{"compound": "NH2-decorated Ge dangling bond with three Ge back-bonds near the Al2O3/Ge(001) interface", "system": "0.5 Å inside the Ge from interface 2, where its bottom (001) surface meets Al2O3", "method": "HSE06", "remark": "one site in one model; its depth differs with its charge", "net spin moment (charge state 0) [μB]": 0.00}